[ωB97M-V//ωB97X-D3(BJ)] gas-phase reaction SiCl(CH3)3 + SiF(OSiH3)3 → SiF(CH3)3 + SiCl(OSiH3)3, second reactant: a molecular model of a fluoride; surface modeled: silica (remark: not checked against measurements): Gibbs energy of reaction at 100 °C and 1 bar = 8.1 kJ/mol, Gibbs energy of reaction at 200 °C and 1 bar = 7.7 kJ/mol, Gibbs energy of reaction at 300 °C and 1 bar = 7.5 kJ/mol, Gibbs energy of reaction at 400 °C and 1 bar = 7.3 kJ/mol